| Formula | Symmetry | Case | Method | Remark | Result |
|---|---|---|---|---|---|
| In₄AuBa₂Ge₃ | P4̄m2 | Hg_In defect (site 3 of 3), 25% Hg | DFT-PBEsol | - | density of states within about 0.4 eV of the Fermi level 0.416 states/eV per atom |
| AlPd₅Ta | P4/mmm | Nb_Ta defect, 1 in 4 | DFT-r2SCAN | - | density of states within about 0.4 eV of the Fermi level 0.448 states/eV per atom |
| Ta₂Hf₃Ge₃ | P6₃/mcm | Neᵢ× defect, 32-atom cell | vdW-DF3-opt2 | - | density of states within about 0.4 eV of the Fermi level 0.521 states/eV per atom |
| AuNb₃ | Pm3̄n | Zr_Au defect, 12.5% Zr | DFT-PBEsol | - | density of states within about 0.4 eV of the Fermi level 1.116 states/eV per atom |
| Co₂Sc₅As | Fmmm | P_As defect, 1 in 4 | DFT-HSE06 | - | density of states within about 0.4 eV of the Fermi level 0.671 states/eV per atom |
| AlCr₂VB₄ | Pmmm | W_V defect, 1 in 4 | DFT-HSE06 | - | density of states within about 0.4 eV of the Fermi level 0.248 states/eV per atom |
| Sn₃CuAg₁₁Sb | Pmm2 | Sb_Sn× defect (next to 11 Ag and 1 Cu), 32-atom cell | DFT-r2SCAN | - | density of states within about 0.4 eV of the Fermi level 0.247 states/eV per atom |
| Pt₁₄MnNb | P4/mmm | Va_Pt× defect (site 3 of 5), 32-atom cell | DFT-PBEsol | - | density of states within about 0.4 eV of the Fermi level 1.094 states/eV per atom; spin polarisation near the Fermi level 7.26 %; largest spin moment on one atom 3.710 μB |
| spinel VMg₂O₄ | - | Zr_V defect, 1 in 4 | AM05 | - | density of states within about 0.4 eV of the Fermi level 0.286 states/eV per atom; spin polarisation near the Fermi level 98.43 %; net spin moment of the cell 3 μB; largest spin moment on one atom 1.062 μB |
| IrSr₆Ba₈ | R3̄ | La_Ba defect (12-fold site), 1 in 16 | DFT-PBEsol | - | density of states within about 0.4 eV of the Fermi level 1.433 states/eV per atom |
| SrCa2Ga2 | P4/mbm | La substituting for Sr, 1 in 6 | DFT-r2SCAN | - | density of states within about 0.4 eV of the Fermi level 0.731 states/eV per atom |
| Ga₃U | Pm3̄m | Bᵢ× defect, 32-atom cell | DFT-r2SCAN | - | density of states within about 0.4 eV of the Fermi level 0.496 states/eV per atom; net spin moment of the cell 0.001 μB; largest spin moment on one atom 2.342 μB |
| Al₄CoRh₂ | P4/mmm | - | DFT-PBEsol | - | density of states within about 0.4 eV of the Fermi level 0.464 states/eV per atom |
| ZnAuZrSc | P4mm | - | DFT-PBEsol | - | density of states within about 0.4 eV of the Fermi level 0.866 states/eV per atom |
| delta-Al₃Pd₂ | P3̄m1 | Co_Pd defect, 1 in 18 | vdW-DF-cx | doubtful: the average over energy may be far from the value at the Fermi level itself, and can even change the other way | density of states within about 0.4 eV of the Fermi level 0.251 states/eV per atom |
| SnCu₄Ba₂Sb₃ | P4̄m2 | Va_Sb× defect (5-fold site), 30-atom cell | BEEF-vdW | - | density of states within about 0.4 eV of the Fermi level 0.380 states/eV per atom |
| Hf3Zr3CN5 | Pmm2 | - | DFT-PBEsol | - | density of states within about 0.4 eV of the Fermi level 0.271 states/eV per atom |
| PdNb₂ | P4/nmm | Nb-site vanadium (next to 13 Nb and 1 Pd), 1 in 16 | DFT-r2SCAN | - | density of states within about 0.4 eV of the Fermi level 0.796 states/eV per atom |
| Pd₃Sc₂Mg | P4/mmm | - | r2SCAN+D3(BJ) | - | density of states within about 0.4 eV of the Fermi level 0.491 states/eV per atom |
| L12 TaIr3 | Pm-3m | - | r2SCAN+rVV10 | - | density of states within about 0.4 eV of the Fermi level 0.355 states/eV per atom |
| Co₄LaB | P6/mmm | Ni_Co defect (6-fold site), 12.5% Ni | DFT-HSE06 | doubtful: the cells may be in different spin or electronic states, so their differences needn't come from the stated change | density of states within about 0.4 eV of the Fermi level 0.413 states/eV per atom; spin polarisation near the Fermi level -28.69 %; net spin moment of the cell 10.83 μB; largest spin moment on one atom 2.065 μB |
| lanthanum platinum borocarbide | I4/mmm | - | r2SCAN+SOC | - | density of states within about 0.4 eV of the Fermi level 0.331 states/eV per atom |
| NbTaC₂ | P1̄ | Va_C× defect (site 5 of 5), 32-atom cell | r2SCAN+SOC | - | density of states within about 0.4 eV of the Fermi level 0.340 states/eV per atom |
| Y₃MgBa₃Se₈ | R3̄m | Seᵢ× defect, 30-atom cell | DFT-HSE06 | - | density of states within about 0.4 eV of the Fermi level 0.226 states/eV per atom |